DFT results

With r²SCAN, we obtain for Sr₂Zn₄InSi₃ [P4̄m2] a lightness in the CIE L*a*b* color space of 75, an a* (CIELAB colour) of 1, a CIE b* of -6 and a C* value in CIELAB color space of 6.
Calculations on Ag2Mg3Cl8 [C2/m] with r2SCAN shifted to the HSE06 gap yield a n (λ = 589 nm, E nearly ⊥ ab) of 1.76, an index of refraction along b at a wavelength of 589 nm of 1.78 and a RI at 589 nm (vibration direction 9° from a) of 1.79.
With r²SCAN, we obtain for Y₂AgGa₃ [P6₃/mmc] an avg. Bader vol. (Y) of 16.3 Å³, an avg. Bader vol. (Ag) of 24.3 Å³ and an avg. Bader vol. (Ga) of 22.5 Å³.
With r²SCAN, we obtain for Ca₂Ir₃Sn [R3̄m] an average QTAIM charge of Ca of 1.37 e, an average QTAIM charge of Ir of -1.04 e and an average QTAIM charge of Sn of 0.39 e.
Calculations on Rb₃Y₂(BO₃)₃ [Pna2₁] with r²SCAN yield an effective mass of electrons along the crystallographic a axis of 0.50 m_0, a m_e* along c of 0.53 m_0 and a b-axis electron effective mass of 0.54 m_0.
Calculations on C₁₈H₁₆MnN₅O₄ [P1̄] with r2SCAN+rVV10 shifted to the HSE06 gap yield a photon energy at which the direct absorption coefficient reaches 1 μm⁻¹ of 3.63 eV, a theoretical onset–gap separation (E_onset − E_gap) of 0.58 eV, a photon energy at which the direct absorption coefficient reaches 10 μm⁻¹ of 3.79 eV, an α_dir(589 nm) of 0.00 per μm and a η_max of an ideal 0.5 μm thick solar cell (direct transitions only) of 1.1 %.
With r2SCAN+rVV10, we obtain for SnH₆C₂OSF₂ [P1̄] a n(Sn 5s) per atom summed over filled states of 1.7, an occupied Sn 5s band center relative to the valence band maximum of -3.19 eV, a n(Sn 5p) per atom summed over filled states of 1.0, an occupied Sn 5p band center relative to the valence band maximum of -2.88 eV, a n(H 1s) per atom summed over filled states of 0.6 and an occupied H 1s band center relative to the valence band maximum of -5.38 eV.
With HSE06, we obtain for ZnCoAs₂O₇ [P2₁/c] a theoretical energy gap of 3.51 eV.
With HSE06, we obtain for C₂₀H₂₈Cl₂CoN₈O₁₂ [P1̄] a theoretical energy gap of 4.21 eV.
With r2SCAN+rVV10, we obtain for Sr₂Cu₂NpSe₅ [C2/m] a formation energy of -1.52 eV atom⁻¹.
With r2SCAN+rVV10, we obtain for CaPdSb₂ [Cmcm] an avg. Bader vol. (Ca) of 15.5 Å³, an avg. Bader vol. (Pd) of 23.1 Å³ and an avg. Bader vol. (Sb) of 30.9 Å³.
With r²SCAN, we obtain for Sc₂Rh₅CuB₂ [P4/mbm] an avg. Bader vol. (Sc) of 9.7 Å³, an avg. Bader vol. (Rh) of 16.7 Å³, an avg. Bader vol. (Cu) of 11.7 Å³ and an avg. Bader vol. (B) of 7.4 Å³.
Calculations on IrIn₂Ga [I4₁/amd] with r²SCAN yield an atomic volume of 30.0 Å3/atom.
Calculations on YScAgAl [F-43m] with r²SCAN yield a lightness in the CIE L*a*b* color space of 73, an a* (CIELAB colour) of 5, a CIE b* of 5 and a C* value in CIELAB color space of 7.
Calculations on K2MnBr2F2 [I4/mmm] with r2SCAN+U yield a formation energy of -2.37 eV atom⁻¹.
Calculations on HfTi₂As [Cmcm] with r²SCAN yield an atomic volume of 17.5 Å3/atom.
Calculations on C₈H₁₈N₂NiP₂S₂ [P2₁/c] with r2SCAN+rVV10 yield a main component V_zz of the EFG tensor at N of -0.78 ×10²¹ V/m², an asymmetry parameter η of the N EFG tensor of 0.32, an absolute value of eQV_zz/h at the nitrogen nucleus of 0.386 MHz, a highest nuclear quadrupole resonance frequency of nitrogen of 0.320 MHz, a main component V_zz of the EFG tensor at Ni of -12.7 ×10²¹ V/m² and an asymmetry parameter η of the Ni EFG tensor of 0.30.
With r2SCAN+rVV10, we obtain for CaGdCuTeSe₂ [Cmcm] a m*_DOS (electrons) of 1.5 m_0, an effective density of states at the conduction band edge at 300 K of 4.4e+19 cm^-3, an energy difference from the first conduction band to the next with the same spin of 0.41 eV, an effective mass (holes) of 0.59 m_0, a valence-band density-of-states effective mass of 1.7 m_0 and an effective density of states at the valence band edge at 300 K of 5.3e+19 cm^-3.
With r2SCAN+U, we obtain for FrVO(PO₄) [P2₁2₁2₁] a formation energy of -2.54 eV atom⁻¹.
With HSE06, we obtain for Na₂HgI₄ [Fd3̄m] a theoretical energy gap of 2.24 eV.
With r²SCAN, we obtain for the 193Ir Mössbauer spectrum of Ir3Ga5 [P-4n2] an average Mössbauer isomer shift (IS) referenced to iridium metal of -0.91 mm/s.
Calculations on Na6MnTe4 [P63mc] with HSE06 yield a theoretical energy gap of 2.60 eV.
With r2SCAN + spin-orbit coupling, we obtain for InIrSe₃ [R3̄] a SOC-induced valence-band spin splitting of 0.00 meV, a spin-splitting parameter α of the valence band of 0.00 eV Å, a SOC-induced conduction-band spin splitting of 0.00 meV and a conduction-band spin-splitting coefficient α of 0.00 eV Å.
With r2SCAN+rVV10, we obtain for TlAuBr₂ [C2/m] an effective electron mass at 6° to the a* axis of 0.28 m_0, a b-axis electron effective mass of 1.0 m_0 and an effective mass m_n* for electrons 6° away from the c axis of 2.2 m_0.
Calculations on TiCrFeGa [F-43m] with r²SCAN yield a Cr–Ga nearest-neighbor distance of 2.58 angstrom, a Fe–Ga nearest-neighbor distance of 2.58 angstrom and a Ti–Cr nearest-neighbor distance of 2.58 angstrom.
With r²SCAN, we obtain for Ti₂Pt₂GeSi [Pm] an effective hole mass parallel to b of 1.1 m_0, a m_h at 2° to [100] of 1.2 m_0 and a hole effective mass m_h* at 2° from the (001) normal of 1.3 m_0.
With r²SCAN, we obtain for Hf₂MnIr [P4/mmm] an avg. Bader vol. (Hf) of 13.2 Å³, an avg. Bader vol. (Mn) of 16.6 Å³ and an avg. Bader vol. (Ir) of 22.6 Å³.
With r²SCAN, we obtain for TiWNi₁₄ [P4/mmm] a n(Ti 3d) per atom summed over filled states of 3.0, a Ti 3d-band center vs. E_F (occupied states) of -2.91 eV, a n(W 5d) per atom summed over filled states of 5.1, a W 5d-band center vs. E_F (occupied states) of -3.86 eV, a n(Ni 3d) per atom summed over filled states of 8.8 and a Ni 3d-band center vs. E_F (occupied states) of -2.22 eV.
With r2SCAN+rVV10, we obtain for ordered In₀.₅Ga₀.₅F₂ [C2/c] a main component V_zz of the EFG tensor at In of -5.88 ×10²¹ V/m², an asymmetry parameter η of the In EFG tensor of 0.17, an absolute value of eQV_zz/h at the indium nucleus of 110 MHz, a highest nuclear quadrupole resonance frequency of indium of 18.2 MHz, a main component V_zz of the EFG tensor at Ga of -5.78 ×10²¹ V/m² and an asymmetry parameter η of the Ga EFG tensor of 0.93.
Calculations on Hf₄CoSi [I422] with r²SCAN yield a max. atomic-sphere spin moment m_s of 1.19 μ_B.
Calculations on Gd₃Os₄Ge₁₃ [Pm3̄n] with r²SCAN yield a size of the spin moment per gadolinium atom with spin-orbit interaction included of 7.04 μ_B.
With r²SCAN, we obtain for NbPd₄Au [C2/m] a real permittivity ε′ at 633 nm of -0.35 and an ε″(633 nm) of 28.